PBEsol predicts that ordered Hf0.5Zr0.5SeTe (space group No. 6) has an average DOS within approximately ±0.2 eV of the Fermi level of 0.227 states/eV per atom.
LDA gives a sheet of O1-CoO2 (space group P-3m1) (2 layers) an average DOS within approximately ±0.2 eV of the Fermi level of 0.862 states/eV per atom, a spin polarization near the Fermi level of -56.02 % and a maximum local spin moment of 0.676 Bohr magnetons.
PBEsol predicts that the (110) facet of ordered In0.5Ga0.5Se (space group No. 123) (11.3 Å film) has an average DOS within approximately ±0.2 eV of the Fermi level of 0.400 states/eV per atom.
AM05 predicts that the (100) facet of Ni1 Pd1 Si2 (space group No. 31) (8.5 Å film) has an average DOS within approximately ±0.2 eV of the Fermi level of 0.411 states/eV per atom.
r2SCAN gives the (010) surface of Hf5NbC6 (space group C2/m) (4.9 Å film) an average DOS within approximately ±0.2 eV of the Fermi level of 0.427 states/eV per atom.
PBE predicts that a (111) film of AuGa2 (about 14 Å thick, with Sn for the outermost Ga) has an average DOS within approximately ±0.2 eV of the Fermi level of 0.330 states/eV per atom.
PBE predicts that the (100) facet of Al5 Zn2 (space group No. 12) (9.4 Å film) has an average DOS within approximately ±0.2 eV of the Fermi level of 0.431 states/eV per atom.
PBE predicts that the (10-11) facet of Cu3 Pd2 (space group No. 166) (7.0 Å film) has an average DOS within approximately ±0.2 eV of the Fermi level of 0.847 states/eV per atom.
rev-vdW-DF2 gives the (010) surface of Sn5Sb (space group Cm) (6.0 Å film) (remark: doubtful) an average DOS within approximately ±0.2 eV of the Fermi level of 0.429 states/eV per atom.
rSCAN gives a 2D sheet of Nb1 S4 W1 (space group No. 8) (1 layer) an average DOS within approximately ±0.2 eV of the Fermi level of 0.445 states/eV per atom.
PBE predicts that the (010) facet of Co9 Cu1 (space group No. 38) (6.3 Å film) has an average DOS within approximately ±0.2 eV of the Fermi level of 1.126 states/eV per atom, a spin polarization near the Fermi level of -77.12 % and a maximum local spin moment of 1.944 Bohr magnetons.
PBEsol predicts that a (10-10) film of Ru (about 9 Å thick, with Co for the outermost Ru) has an average DOS within approximately ±0.2 eV of the Fermi level of 1.245 states/eV per atom, a spin polarization near the Fermi level of 1.53 % and a maximum local spin moment of 1.290 Bohr magnetons.
LDA predicts that the (001) facet of rock salt InN (space group No. 225) (14.0 Å film) has an average DOS within approximately ±0.2 eV of the Fermi level of 0.179 states/eV per atom.
PBEsol predicts that the (100) facet of Mo1 Nb1 (space group No. 65) (9.7 Å film) has an average DOS within approximately ±0.2 eV of the Fermi level of 1.313 states/eV per atom.
PBE+rVV10L gives the (110) surface of CoNiSi4 (space group C2/m) (10.8 Å film) an average DOS within approximately ±0.2 eV of the Fermi level of 0.420 states/eV per atom.
vdW-DF-cx gives the (001) surface of C54 TiSi2 (space group Fddd) (4.2 Å film) an average DOS within approximately ±0.2 eV of the Fermi level of 0.792 states/eV per atom.
r2SCAN predicts that the (110) surface of B2 NiAl (space group Pm-3m) (16.4 Å film) has an average DOS within approximately ±0.2 eV of the Fermi level of 0.482 states/eV per atom.
PBEsol predicts that the (11-20) facet of Al2 C1 S1 (space group No. 160) (5.1 Å film) has an average DOS within approximately ±0.2 eV of the Fermi level of 0.239 states/eV per atom.
r2SCAN predicts that the (11-20) facet of C3 Hf1 Nb1 Ta1 (space group No. 156) (6.4 Å film) has an average DOS within approximately ±0.2 eV of the Fermi level of 0.360 states/eV per atom.
PBE+D3(BJ) gives a 2D sheet of Al1 Ga1 Mn1 Se4 (space group No. 160) (2 layers) an average DOS within approximately ±0.2 eV of the Fermi level of 0.256 states/eV per atom, a spin polarization near the Fermi level of 21.05 % and a maximum local spin moment of 4.001 Bohr magnetons.
PBE gives the (010) surface of Nb2AsP (space group Imm2) (5.1 Å film) an average DOS within approximately ±0.2 eV of the Fermi level of 0.872 states/eV per atom.
LDA (VWN) gives a film with its surfaces parallel to the (101) planes of Ni1 Ru1 (about 8 Å thick ({111} on the underlying cubic axes), with Ag for the outermost Ni) an average DOS within approximately ±0.2 eV of the Fermi level of 1.363 states/eV per atom.
PBEsol predicts that the (100) facet of ordered TiGe0.5Si1.5 (space group No. 5) (8.4 Å film) has an average DOS within approximately ±0.2 eV of the Fermi level of 0.482 states/eV per atom.
PBEsol gives the (0001) facet of Au2 Cu9 Pt1 (space group No. 164) (6.4 Å film) (remark: doubtful) an average DOS within approximately ±0.2 eV of the Fermi level of 0.467 states/eV per atom.